Computed values

Task: estimate the HISS+SOC result for Sc2AlN3 (space group Cmcm).
Answer: computed VBM–CBM gap 2.07 eV

Q: What does HSE06 give for Hf2Au3Ag (space group P4mm)?
A: The computed VBM–CBM gap is 0.00 eV.

Task: estimate the WC result for Ca$_{2}$CdSbBi (space group Cmc2$_{1}$, no. 36).
Answer: computed VBM–CBM gap 0.00 eV

Task: estimate the r2SCAN result for ordered Ti$_{0.5}$Hf$_{0.5}$C (space group R$\bar{3}$m, no. 166).
Answer: computed VBM–CBM gap 0.00 eV